Computed values

[r²SCAN ΔSCF on r²SCAN+rVV10 geometries] α-cristobalite SiO2(101) with 2.4 OSiMe3 and 2.4 OH per nm², C atom (bonded to H, O and 2 C) of intact adsorbed AlMe2(OiPr), coverage 0.61 per nm² (remark: its lab check passed, but had no case like this; one of several forms of this termination): binding energy Eb of the carbon 1s level with respect to the vacuum level of the surface without adsorbates (calibrated to one measured line) = 290.37 eV
[r²SCAN ΔSCF on r²SCAN+rVV10 geometries] uncovered (110) face of molybdenum, C atom (bonded to H and 2 N, and to Mo of the surface) of intact adsorbed imidazole, adsorbate coverage of 0.89 per nm² (remark: its lab check passed, but had no case like this): binding energy Eb of the carbon 1s level with respect to the Fermi energy after calibration to one experimental line = 285.16 eV
[PBEsol ΔSCF on r²SCAN+rVV10 geometries] hydroxyl-covered monoclinic HfO2(-111) with OH densities of 2.3 nm⁻² (terminal) and 2.3 nm⁻² (bridging), C atom (in C3H7Cl2Si; bonded to 3 H and C) of the adsorbed product of the step O-H* + Si(nPr)Cl3 → O-Si(nPr)Cl2* + HCl, adsorbate coverage of 0.76 per nm² (remark: its lab check passed, but had no case like this; the product may have lower forms): binding energy Eb of the carbon 1s level with respect to the vacuum level of the surface without adsorbates (calibrated to one measured line) = 289.47 eV
[r²SCAN ΔSCF on r²SCAN+rVV10 geometries] hydroxylated α-Al2O3(0001), with 15.3 bridging OH per nm², C atom (bonded to 3 H and In; one of 3 alike) of intact adsorbed InMe3, coverage 0.73 per nm² (remark: its lab check passed, but had no case like this): binding energy Eb of the carbon 1s level with respect to the vacuum level of the surface without adsorbates (calibrated to one measured line) = 287.93 eV